Calculated properties

| formula | space group | theory | remark | average Ta-site bond length (first coordination sphere) [Å] |
|---|---|---|---|---|
| SnTa3CGe3 | Cm | r²SCAN | - | 2.233 |
| TaSi2CGe2 | Cm | r²SCAN | - | 2.100 |
| Ta2As3 | C2/m | GGA-PBEsol | - | 2.818 |
| Ta4Ge3C | Pm | GGA-PBE | doubtful: the result may have an error that comes from the set-up or the analysis | 2.658 |
| monoclinic Ta₃Ru₃P₂ | Pm | GGA-PBEsol | - | 2.860 |
| monoclinic TaSi₃C₂Ge₂ | Pm | GGA-PBE | - | 2.255 |